Calculated properties

At the DFT-LDA level, a neutral missing Ge atom (site 3 of 9) in ordered Sn0.4375Ge0.5625 [P3m1, trigonal] (48 atoms per supercell) shows a largest local magnetic moment (spin contribution) of 0.000 μ_B.
According to r2SCAN meta-GGA, a (001)-oriented OsK2Br6 surface [C2/m, monoclinic] (film 11.9 angstroms in thickness) has a largest local magnetic moment (spin contribution) of 1.395 μ_B.
At the HSE06 hybrid DFT level, a neutral missing Ga atom in GaIn2Sb3 [Cm, monoclinic] (30 atoms per supercell) shows a largest local magnetic moment (spin contribution) of 0.110 μ_B.
According to DFT (PBEsol), a (110)-oriented PtFeHf2Sb2 surface [I-42d, tetragonal] (film 6.6 angstroms in thickness) has a largest local magnetic moment (spin contribution) of 1.140 μ_B.
According to r2SCAN meta-GGA, the (11-20) surface of TlCdCrCl6 [P312] (13.0 Å film) has a largest local magnetic moment (spin contribution) of 2.818 μ_B.
At the r2SCAN meta-GGA level, Rb2OsF6 [P-3m1] shows a largest local magnetic moment (spin contribution) of 1.196 μ_B.
At the r2SCAN+D3(BJ) level, Hf at the Sr position (8-fold site) in β-Sr2SiO4 (substituted fraction x = 1/8) (remark: doubtful: differences from other cells or methods may come from unequal k-meshes, smearings or other settings) shows a largest local magnetic moment (spin contribution) of 0.704 μ_B.
At the mBEEF level, Sn at the Ni position in NiInO3 [R3c, rhombohedral] (substituted fraction x = 1/8) shows a largest local magnetic moment (spin contribution) of 1.374 μ_B.
According to r2SCAN meta-GGA, a (001)-oriented GaNiO3 surface [R-3, rhombohedral] (film 8.8 angstroms in thickness) has a largest local magnetic moment (spin contribution) of 1.638 μ_B.
According to rMS-RPBEl, RuCaO4 [I41, tetragonal] has a largest local magnetic moment (spin contribution) of 1.036 μ_B.
According to WC, CuEuSb [P63/mmc, hexagonal] has a largest local magnetic moment (spin contribution) of 6.693 μ_B.
According to DFT (PBEsol), a (001)-oriented TiCsTe2 surface [C2/c, monoclinic] (film 5.9 angstroms in thickness) has a largest local magnetic moment (spin contribution) of 0.849 μ_B.
At the DFT (PBEsol) level, LiFeAs2O7 [C2] shows a largest local magnetic moment (spin contribution) of 3.999 μ_B. When it is measured, the ordered moment is 4.28 μB (for Fe, incommensurate spiral structure, neutron powder diffraction).
According to DFT (PBEsol), a (100)-oriented perovskite CrInO3 surface (film 8.0 angstroms in thickness) (remark: not the ground state) has a largest local magnetic moment (spin contribution) of 2.444 μ_B.
According to r2SCAN meta-GGA, a neutral missing F atom (site 1 of 2) in LiH2AsOF6 [Imma, orthorhombic] (44 atoms per supercell) (remark: doubtful: differences from other cells or methods may come from unequal k-meshes, smearings or other settings) has a largest local magnetic moment (spin contribution) of 0.175 μ_B.
At the DFT (PBEsol) level, Ni2Pt3Fe5 [P4/mmm, tetragonal] shows a largest local magnetic moment (spin contribution) of 2.838 μ_B.
At the DFT (PBEsol) level, UKF6 [R-3, rhombohedral] shows a largest local magnetic moment (spin contribution) of 0.839 μ_B.
According to HSE06 hybrid DFT, Ag3CrSe4 [P-43m, cubic] has a largest local magnetic moment (spin contribution) of 2.603 μ_B.
According to DFT (PBEsol), Zn at the Co position in OsCoF6 [R-3, rhombohedral] (substituted fraction x = 1/4) has a largest local magnetic moment (spin contribution) of 2.574 μ_B.
At the DFT (PBEsol) level, a (11-20)-oriented OsRuSrO6 surface [P312, trigonal] (film 10.5 angstroms in thickness) (remark: doubtful) shows a largest local magnetic moment (spin contribution) of 0.588 μ_B.
According to HISS, Gd2SCl4 [C2/c, monoclinic] has a largest local magnetic moment (spin contribution) of 7.005 μ_B.
According to DFT (PBEsol), a (0001)-oriented AmCl3 surface [P63/m, hexagonal] (film 8.2 angstroms in thickness) (remark: doubtful: the result may have an error that comes from the set-up or the analysis) has a largest local magnetic moment (spin contribution) of 5.909 μ_B.
According to BEEF-vdW, Sr4MoAlO8 [Cmmm] (remark: doubtful: differences from other cells or methods may come from unequal k-meshes, smearings or other settings) has a largest local magnetic moment (spin contribution) of 0.783 μ_B.
According to HSE06 hybrid DFT, a (100) film of GdVO4 (about 7 Å thick, with Se for the outermost O) has a largest local magnetic moment (spin contribution) of 6.931 μ_B.